cubic BaF2 in Fm-3m / r²SCAN+rVV10 / B0 64 GPa; vs measured: bulk modulus = 56.4 GPa (300 K)
Bi2 Ca1 O4(001) surface in C2/m, monoclinic / r²SCAN+rVV10 / ionization potential 5.83 eV
Ca1 Fe1 O3(100) surface in Pnma, orthorhombic / r²SCAN / work function 5.80 eV
Ba3 Fe2 O6 in P2_1/c, monoclinic / r²SCAN+U / max. atomic moment 3.66 Bohr magnetons / volume magnetization μ0M 0.00 T / energy by which FM order is favored over the best competing order -104 meV per magnetic atom
Ca1 Ga1 N1 in P4/nmm, tetragonal / r²SCAN / magnetization M 0.00 μ_B/atom
CrZr3S6 in R-3 / PBEsol+DMFT at 600 K with a fixed double counting, paramagnetic / PM-state E_gap (DMFT) 0.0 eV / largest instantaneous local magnetic moment along one axis from DMFT 4.32 Bohr magnetons / largest long-lived local moment along one axis in paramagnetic DMFT 4.21 Bohr magnetons
Bi4 Mn3 O12 Sc1 in C2, monoclinic / HSE (remark: with spin-orbit coupling) / energy above the lowest-energy combination of other phases 52 meV per atom
Br1 I2 Sc1 in C2/m, monoclinic / r²SCAN+rVV10 / computed band gap 2.22 eV
Rb2CrF6 in I4/mmm / r²SCAN (remark: the magnetic order is undecided) / max. atomic moment 1.60 Bohr magnetons / volume magnetization μ0M 0.15 T / energy by which FM order is favored over the best competing order -1 meV per magnetic atom
Y2SiSe in I41/amd / HSE / computed band gap 0.00 eV
Ni4 Zn1 in I4/m, tetragonal / r²SCAN / atomic volume 10.9 Å³/atom
ZnTi3N2 in P63/mmc / r²SCAN / magnetization M 0.00 μ_B/atom
Ba2 Cu3 Gd1 O6 in P4/mmm, tetragonal / r²SCAN+U / B0 107 GPa
TcNi in P4/mmm / r²SCAN / atomic volume 12.3 Å³/atom
Al1 Fe1 Sc1 in Amm2, orthorhombic / r²SCAN / B0 103 GPa
Mn5Ga2Al in I4/mmm, (112) surface / r²SCAN / surface energy γ 1.57 J m⁻²